{"formula": "monoclinic HfO2", "sg": "P21/c", "case": "substitutional Ni on the Hf site (NiHf), charge -1, spin 1/2, about C1 symmetry, nucleus: Ni with 6 O at 1.86 to 2.22 Å, part of the defect and with the most spin", "xc": "PBEsol on HSE06 geometries", "remark": "transition-metal guests' couplings missed their lab check; the ground state is unsure; much of the isotropic part may be the PAW potential's error; the orbital term is left out, and may be large", "isotropic ⁶¹Ni hyperfine coupling a [MHz]": 39.8}